{"compound": "ScHfIr2 intermetallic", "space_group": "Cmmm, #65", "method": "optB88-vdW", "density of states within about 0.4 eV of the Fermi energy [states/eV per atom]": 0.577}
{"compound": "Ca2Pt3Cu", "space_group": "R-3m", "system": "Co substituting for Cu, 1 in 4", "method": "HSE06", "density of states within about 0.4 eV of the Fermi energy [states/eV per atom]": 0.387, "near-EF spin polarization [%]": -1.45, "total spin moment per cell [Bohr magnetons]": 2.341, "largest atomic spin magnetic moment [Bohr magnetons]": 2.104}
{"compound": "SrNi3Si2 (strontium nickel silicide)", "space_group": "P63/mmc, #194", "system": "neutral Ni vacancy defect (Vac_Ni) (7-fold site), 36 atoms per supercell", "method": "mBEEF", "density of states within about 0.4 eV of the Fermi energy [states/eV per atom]": 0.449}
{"compound": "Pt4NiAl5 intermetallic", "space_group": "Cmmm, #65", "method": "LDA", "density of states within about 0.4 eV of the Fermi energy [states/eV per atom]": 0.374}
{"compound": "Mg2RhGa intermetallic", "space_group": "P63/mmc, #194", "system": "neutral Ga antisite on the Rh site (Ga_Rh), 32 atoms per supercell", "method": "MS-B86bl", "density of states within about 0.4 eV of the Fermi energy [states/eV per atom]": 0.422}
{"compound": "IrCoNi2Al4 intermetallic", "space_group": "I4mm, #107", "method": "HSE06", "density of states within about 0.4 eV of the Fermi energy [states/eV per atom]": 0.321}
{"compound": "Be3Nb", "space_group": "R-3m", "system": "V substituting for Nb (16-fold site), 1 in 12", "method": "AM05", "density of states within about 0.4 eV of the Fermi energy [states/eV per atom]": 0.336}
{"compound": "Hf1 S2 Se1 Te3 Zr2", "space_group": "Cm, #8", "method": "PBEsol", "density of states within about 0.4 eV of the Fermi energy [states/eV per atom]": 0.242}